Na3U2HfN6 (C2/m) by r2SCAN => volume 14.1 Å³ per atom
Y₂CoNiSn₄ (Pm) by r2SCAN => log moment slope with log volume 2.46, hydrostatic bulk modulus 80.4 GPa
CsHgHF₆ (Cm) by r2SCAN => computed least direct gap with spin-orbit coupling 0.85 eV
Bi₂Mo₃O₁₂ (C2/c) by r2SCAN => nearest neighbours (Mo–O) 1.72 Å, nearest neighbours (Bi–O) 2.33 Å
Mo₃Rh₅ (Amm2) by r2SCAN (remark: metallic, and in good metals electrons carry most of the heat) => electronic thermal conductivity by Wiedemann Franz at 300 K 24 W/(m K), bulk over shear modulus 1.95, longitudinal sound speed 6.47 km/s, transverse sound speed 3.57 km/s, mean sound speed 3.97 km/s, Debye temperature 488 K, minimum lattice thermal conductivity 1.3 W/(m K)
Ta₂WMo₈ (C2/m) by r2SCAN => permittivity at 633 nm (ε1) -1.0, permittivity at 633 nm (ε2) 29
MnRh14Pt (P4/mmm) by r2SCAN => computed band gap with spin-orbit coupling 0.00 eV
EuMg₂Bi₂ (P3̄m1) by r2SCAN+U => mean spins with what they induce (Eu) 6.98 μB